Ag3AlGa2O6 (C2/m)
functional: PBEsol
energy of formation: -1.41 eV/atom

Ga2TaAsO8 (Cmmm)
functional: PBEsol
lowest optical phonon at the zone centre (negative if imaginary): -76.30 cm⁻¹

CaYSe2 (R-3m)
functional: BEEF-vdW
calculated band gap: 0.00 eV

8H-ZnS (P6_3mc), under biaxial strain of -3.6% in the (10-10) plane
functional: HSE06
lattice constant c: 24.17 Å
density: 4.230 g/cm³
mean distance to the nearest neighbour: 2.307 Å
shortest distance from S to its first shell of neighbours: 2.306 Å
longest distance from S to its first shell of neighbours: 2.337 Å
strain normal to the (10-10) plane: 3.081 %
lab value: unstrained ZnS (8H, P63mc): a = 3.82, c = 24.96 Å; unstrained ZnS (wurtzite, P63mc): density 4.1 g/cm³ (synthetic)

SrAgGe3 (I4mm)
functional: MACE-MPA-0 (machine-learned potential)
elastic constant C44: 19.48 GPa
Poisson's ratio (Hill average): 0.385
longitudinal speed of sound in a polycrystal: 3.473 km/s
transverse speed of sound in a polycrystal: 1.503 km/s
elastic Debye temperature: 178.4 K

ZnSiAs2 (R3m)
functional: optB88-vdW
remark: without LO-TO splitting
top optical phonon: 403 cm-1

Zn3CdSe3Te (Cm), under uniaxial strain of -3% in the [001] direction
functional: r2SCAN
calculated band gap: 0.96 eV

CdMg2O3 (Cmcm)
functional: PBEsol
energy of formation: -2.15 eV/atom

Co2GeS4 (I-42m)
functional: RPA@r2SCAN
energy of formation: -0.47 eV/atom

Au2Ca2AsP (C2/m)
functional: BEEF-vdW
volume: 22.6 Å³/atom

Bi4Sb2S3 (P-3m1), under biaxial strain of +2.25% in the (0001) plane
functional: HSE06+D3
lowest optical phonon at the zone centre (negative if imaginary): -81.87 cm⁻¹

AlRbSi (P6_3/mmc)
functional: r2SCAN
density: 2.561 g/cm³
mean distance to the nearest neighbour: 2.905 Å
lattice constant a: 4.247 Å
lattice constant c: 11.67 Å
mean distance from the Rb site to its 12 nearest neighbours: 3.811 Å

GaLiPdBa (R3m)
functional: PBEsol
elastic constant C13: 21.71 GPa
elastic constant C33: 53.99 GPa
elastic constant C44: 7.56 GPa
Poisson's ratio (Hill average): 0.353
longitudinal speed of sound in a polycrystal: 3.307 km/s
transverse speed of sound in a polycrystal: 1.575 km/s

AlGeO3 (P-31m)
functional: SCAN
remark: doubtful: it includes the strain energy of another functional's geometry
energy of formation: -2.54 eV/atom

AlIn3P3As (Cm)
functional: MACE-MPA-0 (machine-learned potential)
remark: without LO-TO splitting
top optical phonon: 389 cm-1

BaTiS3 (R-3c)
functional: MS1
energy of formation: -1.75 eV/atom

NaO3At (R3c)
functional: PET-MAD-S 1.6 (machine-learned potential)
elastic constant C44: 24.12 GPa
highest zone-centre vibration of the computed cell: 620.0 cm⁻¹
Poisson's ratio (Hill average): 0.289
longitudinal speed of sound in a polycrystal: 3.537 km/s
transverse speed of sound in a polycrystal: 1.925 km/s
elastic Debye temperature: 256.7 K

TaNb2C3 (Immm)
functional: PET-MAD-S 1.6 (machine-learned potential)
shear modulus (Hill average): 123.8 GPa
Young's modulus (Hill average): 314.9 GPa
Poisson's ratio (Hill average): 0.272
longitudinal speed of sound in a polycrystal: 6.321 km/s
transverse speed of sound in a polycrystal: 3.538 km/s
elastic Debye temperature: 522.9 K

GaIn5N4As2 (P1)
functional: PBEsol
calculated band gap: 0.00 eV

rhombohedral BaTiO3 (R3m), +3% biaxial strain in the (10-10) plane, other dimensions held
functional: AM05
calculated smallest direct gap: 3.179 eV
lab value: unstrained BaTiO3 (P4mm): smallest direct gap 3.05 eV (298 K, optical absorption)

LuGeTe (P4/nmm)
functional: PBEsol
phonon-limited resistivity at 300 K: 31.6 μΩ cm

Ru4Ni2AlGa5 (I4mm)
functional: PBEsol
volume: 12.9 Å³/atom

CaLiZrIn (F-43m)
functional: BEEF-vdW
bulk modulus: 47 GPa

CsCl-type CoSi, under biaxial strain of -0.75% in the (001) plane
functional: r2SCAN+SOC
calculated band gap: 0.00 eV